Computed values

r²SCAN run on Ba8PtSi2O14 (C2/m) finished: electron band mass = 4.70 m_0
r²SCAN run on Y4Cu3Ga (R-3m) finished: bare intraband plasma frequency ħω_p = 3.78 eV, smallest eigenvalue of the unscreened plasma frequency tensor = 3.72 eV, energy of the lowest plasmon mode = 12.37 eV, −Re(ε)/Im(ε) at a wavelength of 633 nm = 0.02, solar absorptance at zero transmittance = 45 %, T_vis of a 10 nm film = 38 %
r²SCAN run on Rb2K3AtO6 (C2/m) finished: DOS effective mass md* of the conduction band = 0.76 m_0, conduction-band effective DOS at 300 K = 1.6e+19 cm⁻³, E_CB2 − E_CB1 = 3.56 eV, hole effective mass = 11 m_0, m*_DOS,h = 15 m_0, effective density of states for holes at T = 300 K = 1.5e+21 cm⁻³
r²SCAN+U+rVV10 shifted to the HSE06 gap run on RbAgCoBr4 (P21/m) finished: static index of refraction (electronic only) = 1.85, electronic contribution to the dielectric constant = 3.43, refractive index at a wavelength of 589 nm = 1.90, zero-frequency electronic birefringence Δn(0) = 0.042, double refraction for 589 nm light = 0.046, Abbe's number = 25
r²SCAN run on AgCrTiS4 (I212121) finished: separation of the two highest valence bands in the VBM spin channel = 0.08 eV
r²SCAN run on SrAuIn4 (Cmcm) finished: ωp = 4.63 eV, root-mean-square Fermi velocity = 8.51 ×10⁵ m/s, ρλ = 21.2 ×10⁻¹⁶ Ω m², min. plasma freq. = 4.33 eV, maximum Drude plasma frequency = 5.07 eV, product of bulk resistivity and mean free path (ρ0λ) along the optimal axis = 19.1 ×10⁻¹⁶ Ω m²
r²SCAN run on Zr9O2N4 (P-3c1) (remark: metallic, and in good metals electrons carry most of the heat) finished: electron thermal conductivity ke at 300 K (WF law) = 12 W/mK, Pugh ratio (K/G) = 1.67, vl = 7.17 km s⁻¹, transverse speed of sound = 4.14 km s⁻¹, Debye sound velocity vD = 4.60 km s⁻¹, θD = 562 K, κL,min = 1.4 W/mK
HSE06 run on Ni2GaSbO6 (R3) finished: calculated direct band gap = 3.18 eV, calculated Eg^SOC = 3.14 eV
r²SCAN run on InOsO4 (P21/c) finished: E_above_hull = 1 meV atom⁻¹, cohesive energy per atom = 5.05 eV atom⁻¹, density = 8.64 g/cm³, formation enthalpy with spin-orbit coupling = -1.407 eV atom⁻¹
r²SCAN run on K7CaY2B15O30 (R32) finished: bulk modulus B = 42 GPa
r²SCAN run on ordered YMg0.5Zn0.5 (P4/mmm) finished: density of states at the Fermi energy = 1.00 per eV per atom
r²SCAN run on Y2PSe (Pmmn) finished: ratio of absorption cross-section to particle volume for a small sphere suspended in water at wavelengths of 400 to 700 nm = 9.3 μm²/μm³, ratio of absorption cross-section to particle volume for a small sphere suspended in water at wavelengths of 700 to 1350 nm = 26 μm²/μm³
r²SCAN run on YbNiGa4 (Cmcm) finished: real dielectric function ε1(633 nm) = -6.0, imaginary part of the relative permittivity at 633 nm = 26
r²SCAN+U+rVV10 run on NaTlV2Cl8 (R-3) finished: E_above_hull = 94 meV atom⁻¹, density = 3.19 g/cm³, formation enthalpy with spin-orbit coupling = -1.444 eV atom⁻¹
HSE06 run on UBr3Cl (C2/m) finished: calculated direct band gap = 2.67 eV
r²SCAN run on gamma-brass Pt2Zn11 finished: absorptive part of the interband relative permittivity at 0.5 eV = 16, absorptive part of the interband relative permittivity at 0.75 eV = 23, absorptive part of the interband relative permittivity at 1 eV = 33, absorptive part of the interband relative permittivity at 1.25 eV = 34, absorptive part of the interband relative permittivity at 1.5 eV = 39, absorptive part of the interband relative permittivity at 2 eV = 39